DFT results

| Crystal | Symmetry | System | Functional | Remark | Result |
|---|---|---|---|---|---|
| MnFe4 (001) | No. 69 | 9.9 Å thick film | HSE06 | - | density of states within about 0.2 eV of the Fermi level 0.546 states/eV per atom; spin polarisation near the Fermi level -62.33 %; largest spin moment on one atom 3.493 μB |
| SrPdIn (10-10) | No. 189 | 13.0 Å thick film | GAM | doubtful | density of states within about 0.2 eV of the Fermi level 0.613 states/eV per atom |